{"formula": "Rb2LiIrCl6", "sg": "I4/m", "xc": "r²SCAN", "remark": "doubtful", "lowest optical phonon at the zone centre (negative if imaginary) [cm⁻¹]": 27.57, "mean electronic relative permittivity": 3.209, "long-wavelength refractive index (mean over directions)": 1.792}
{"formula": "hexagonal InGaO3", "sg": "P63/mmc", "xc": "PBEsol", "lowest optical phonon at the zone centre (negative if imaginary) [cm⁻¹]": 82.83, "mean electronic relative permittivity": 4.606, "long-wavelength refractive index (mean over directions)": 2.146}
{"formula": "YGe2TaO8", "sg": "I-4, tetragonal", "xc": "r²SCAN", "lowest optical phonon at the zone centre (negative if imaginary) [cm⁻¹]": 148.4, "mean lattice thermal conductivity at 300 K [W/(m K)]": 7.724, "lattice thermal conductivity across the c axis at 300 K [W/(m K)]": 8.915, "lattice thermal conductivity along the c axis at 300 K [W/(m K)]": 5.343, "mean lattice thermal conductivity at 300 K with a single isotope of each element [W/(m K)]": 7.769}
{"formula": "Sr3AlO", "sg": "Pm-3m, cubic", "xc": "r²SCAN", "lowest optical phonon at the zone centre (negative if imaginary) [cm⁻¹]": 83.66}